First-principles data

## InGaZnO4 in the amorphous phase, O atom (bonded to 1 In, 2 Ga and 1 Zn; 2.65 Å from the defect) at an O vacancy holding two H (charge +2; as one H on metal and a hydroxyl; the missing O was bonded to 2 Ga and 1 Zn; nearest metals Ga at 2.0 Å, Zn at 2.1 Å, Ga at 2.5 Å, Ga at 3.1 Å and In at 3.4 Å)
HSE06 on r2SCAN geometries results
remark: such values missed their lab check; a learned potential made the glass
quadrupole coupling C_Q of ¹⁷O: 3.35 MHz